compound & system & theory & remark & Bader charge on Zr in the ground state [e] & Bader charge of Zr with the core hole (hole charge included) [e] & initial-state Zr 3d5/2 CLS range over like atoms (max − min) [eV] \\
\hline
hydroxyl-covered monoclinic ZrO2(-111) with a bridging OH density of 4.5 × 10¹⁴ cm⁻² & surface Zr atom (bonded to 6 O, and to I of the adsorbate; 1.5 Å below the adsorbate-free surface's top heavy atom; one of 2 alike) beside intact adsorbed HfI4, surface coverage 0.75 nm⁻² & r²SCAN on r²SCAN+rVV10 geometries & a bond of the surface opens & 2.62 & 2.63 & 0.05 \\